{"formula": "Ni solute at the Σ13 (510)/[001] symmetrical tilt grain boundary of fcc Cu", "case": "substituting for Cu 3.1 Å from the boundary plane, one solute atom per 0.98 nm²", "xc": "DFT-r2SCAN", "remark": "this method missed its lab check", "ΔE_seg (bulk Cu substitutional reference, negative = exothermic segregation) [eV]": 0.01}